{"compound": "Ag", "space_group": "Fm-3m, No. 225", "system": "(001)-oriented surface, slab thickness = 10.1 Å", "lab value": "Ag (Fm-3m): mean surface energy = 1.14 J/m²", "method": "SCC-DFTB (tight binding)", "surface energy [J/m2]": 1.20}
{"compound": "Fe2RhCo", "space_group": "Fm-3m, No. 225", "method": "DFT (PBEsol)", "volume [Å³ per atom]": 12.2}
{"compound": "YGaAl2N4", "space_group": "C2/m, No. 12", "system": "(010)-oriented surface, slab thickness = 7.7 Å", "method": "DFT (PBEsol)", "work function [eV]": 4.17}
{"compound": "RuAsN", "space_group": "Pmn21", "system": "(100) surface, 8.5 Å film", "method": "DFT (PBEsol)", "work function [eV]": 4.46}
{"compound": "ordered MoS0.5Se1.5", "space_group": "P2/m, No. 10", "system": "two-dimensional structure, 2 monolayers", "method": "PET-MAD-S 1.6+D3(BJ) (machine-learned potential)", "energy of cleavage [J/m2]": 0.45}
{"compound": "InGa2As3", "space_group": "I-4m2, No. 119", "method": "DFT (PBE)", "volume [Å³ per atom]": 25.6}
{"compound": "orthorhombic Bi2S3", "system": "two-dimensional structure, 2 monolayers", "method": "HSE06@PBE", "conduction band minimum below the vacuum level [eV]": 3.99}
{"compound": "ordered Sn0.75Ge0.25O2", "space_group": "R-3, No. 148", "system": "V_Sn[0], 24-atom supercell", "method": "rSCAN", "computed maximum gap around the Fermi energy [eV]": 0.741, "computed energy of the lowest unoccupied state relative to the highest occupied state [eV]": 0.293}
{"compound": "ordered W0.5Mo0.5Ge0.25Si1.75", "space_group": "Pm, No. 6", "system": "V_Si[0] (site 7 of 7), 24-atom supercell", "method": "DFT (PBEsol)", "near-Fermi-level density of states (DOS, window half-width ≈ 0.4 eV) [states/eV per atom]": 0.375}
{"compound": "AgAl", "space_group": "P-6m2, No. 187", "system": "(11-20)-oriented surface, slab thickness = 5.8 Å", "method": "DFT (PBE)", "near-Fermi-level density of states (DOS, window half-width ≈ 0.2 eV) [states/eV per atom]": 0.317}
{"compound": "InGaAsSb", "space_group": "R3m", "system": "Se substituting for As, 25% Se", "method": "DFT (PBE)", "a-axis length [Å]": 4.444, "unit cell dimension c [Å]": 21.50, "⟨dNN⟩ (dopant site, 4-fold coordination) [Å]": 2.757, "change in average atomic volume [%]": 2.317}
{"compound": "2H delafossite CuInO2", "system": "(11-20)-oriented surface, slab thickness = 5.0 Å", "method": "DFT-LDA", "ionization energy [eV]": 5.00}
{"compound": "ordered ZnS0.4Se0.4Te0.2", "space_group": "R3m, No. 160", "system": "(11-20)-oriented surface, slab thickness = 6.0 Å", "method": "DFT (PBE)", "conduction band minimum below the vacuum level [eV]": 3.10}
{"compound": "SnGe4STe4", "space_group": "R3m", "method": "WC", "E_form [eV atom⁻¹]": -0.19}
{"compound": "GeS", "system": "Sb_S in a sheet, Sb doping level: 6.25%", "method": "DFT (PBE)", "remark": "doubtful", "total spin moment per cell [μ_B]": 0.500, "maximum local spin moment [μ_B]": 0.059}
{"compound": "CsKSnCl6", "space_group": "F-43m", "system": "(110) surface, 3.7 Å film", "method": "DFT (PBE)", "surface energy [J/m2]": 0.09}
{"compound": "ordered Hf0.5Ti0.5O2", "space_group": "P21212, No. 18", "system": "(010)-oriented surface, slab thickness = 7.6 Å", "method": "vdW-DF-cx", "remark": "doubtful: it includes the strain energy of another functional's geometry", "surface energy [J/m2]": 1.65}
{"compound": "tetragonal SiS2", "system": "V_S[0], Si-rich environment, 24 atoms per supercell", "method": "DFT (PBEsol)", "formation energy E_f [eV]": 1.26}
{"compound": "WTiO4", "space_group": "Imm2, No. 44", "system": "(100)-oriented surface, slab thickness = 4.0 Å", "method": "DFT (PBEsol)", "mean nearest-neighbor separation [Å]": 1.853, "film thickness t from the outermost nuclear positions [Å]": 2.520, "shortest interatomic distance [Å]": 1.829}
{"compound": "ordered ZnS0.5Se0.5", "space_group": "P3m1, No. 156", "system": "(11-20)-oriented surface, slab thickness = 3.9 Å", "method": "DFT (PBEsol)", "conduction band minimum below the vacuum level [eV]": 3.20}
{"compound": "BiSbTe3", "space_group": "R3m", "system": "sheet, 1 layer", "method": "r2SCAN+D4+SOC", "remark": "doubtful: it includes the strain energy of another functional's geometry", "E_form [eV atom⁻¹]": -0.10}
{"compound": "ordered Sc0.25In0.25Al0.125Ga0.375N", "space_group": "C2/m, No. 12", "method": "DFT (PBEsol)", "volumetric mass density [g/cm³]": 6.595, "mean nearest-neighbor separation [Å]": 2.137, "a-axis length [Å]": 10.66, "b lattice parameter [Å]": 6.250, "unit cell dimension c [Å]": 6.168, "conventional unit cell angle β [degrees]": 125.1}
{"compound": "LaPd2Sb2", "space_group": "P4/nmm", "system": "Li substituting for Pd (4-fold site), 12.5% Li", "method": "r2SCAN meta-GGA", "remark": "doubtful: the average over energy may be far from the value at the Fermi level itself, and can even change the other way", "near-Fermi-level density of states (DOS, window half-width ≈ 0.4 eV) [states/eV per atom]": 0.376}
{"compound": "Hg2SO4", "space_group": "P2/c, No. 13", "system": "V_Hg[0], 28-atom host supercell, chemical potentials taken from the elemental phases", "method": "rev-vdW-DF2", "formation energy E_f [eV]": 2.16}